{"compound": "aqueous oxidation of the Si-Si bond of Si(OH)-Si under the dimer of a nine-atom cage cut from Si(100) and capped with H (a cluster model of silicon) by peracetic acid", "system": "3 further explicit waters, etchant at 1 mol/L, an alternative to the lowest path found, one-step oxidation", "method": "ωB97M-V/C-PCM//B3LYP-D4", "remark": "this method missed its lab check", "ΔG‡ at 25 °C (maximum rise in G from the reactants or any prior minimum) [kJ mol⁻¹]": 98.7}
{"compound": "aqueous cleavage of the Ge-O bond of GeH2(GeH3)-OH (a cluster model of germanium) by HF with H3O⁺", "system": "3 further explicit waters, etchant at 1 mol/L, its parts already together, associative path", "method": "ωB97M-V/SMD//B3LYP-D4", "remark": "this method missed its lab check; rough, as its top isn't a saddle", "ΔG‡ at 25 °C (maximum rise in G from the reactants or any prior minimum) [kJ mol⁻¹]": 14.3, "log10 k (Eyring, per bond, k in s⁻¹, 25 °C, 1 M preassociated etchant)": 10.3}